[r2SCAN] chlorine-terminated silicon (111) surface (one Cl per topmost atom) after replacing 7.8 chlorine atoms per square nanometer with fluorine, recoil ejection of F from the surface, kick along the outward normal to the F atom, which has 1 F-Si bond to the surface and is outermost, 1.15 nm² cell at 0 K: fluorine–silicon bond length to the surface before the kick = 1.61 Å, initial Bader charge of the F recoil atom = -0.84 e